First-principles data

At the revTPSS level, a sheet of AuBr [P42/ncm] (1 layer) (remark: doubtful) shows a hole mass (harmonic mean over directions) of 0.521 m_e.